DFT results

Calculations on Li6Se2ClI (space group P4/mmm, #123) with MACE-MPA-0 (machine-learned potential) yield a mean atomic volume of 23.0 A^3/atom. Calculations on Sr2PbSnO6 (space group P4/mmm) with GGA-PBEsol yield a mean atomic volume of 14.3 A^3/atom.